First-principles data

HSE06 ΔSCF on r2SCAN+rVV10 geometries predicts that a surface In atom (bonded to 3 P, and to N of the adsorbate; 0.5 Å below the adsorbate-free surface's top heavy atom) beside intact adsorbed NH3 on clean InP(110) slab (surface coverage 0.68 nm⁻²) (remark: its lab check passed, but had no case like this) has an In 3d5/2 relative binding energy (substrate line set to zero) of 0.04 eV.
all-electron r2SCAN ΔSCF on r2SCAN+rVV10 geometries predicts that an In atom (bonded to 3 I) of gaseous indium triiodide (InI3) (molecule in isolation) (remark: its lab check passed, but lacked some of these elements) has an In 3d5/2 binding energy shift relative to In bonded to 3 C in gas-phase trimethylindium of 1.92 eV.
r2SCAN ΔSCF on r2SCAN+rVV10 geometries gives a surface In atom (bonded to 6 O; 1.7 Å below the adsorbate-free surface's top heavy atom) beside reacted HCl (split into Cl (on In) and H (on O)) on hydroxylated (111) surface of bixbyite-type In2O3 with a bridging OH coverage of 3.4 nm⁻² (surface coverage 0.56 nm⁻²) (remark: its lab check passed, but had no case like this; other products may be lower) an In 3d5/2 relative binding energy (substrate line set to zero) of 0.39 eV, an In 3d5/2 BE shift from the substrate line (initial-state part only) of 0.28 eV and a ΔBE_final(In 3d5/2) vs. substrate peak of 0.11 eV.
HSE06 ΔSCF on r2SCAN+rVV10 geometries predicts that an In atom (bonded to 6 O, and to O of the surface) of intact adsorbed In(acac)3 on hydroxylated alpha-phase Al2O3 (0001) with 15.3 × 10¹⁴ bridging OH groups per cm² (surface coverage 0.73 nm⁻²) (remark: not checked against measurements) has a core-level In 3d5/2 binding-energy shift (relative to In bonded to 6 O in gaseous In(acac)3) of -0.26 eV.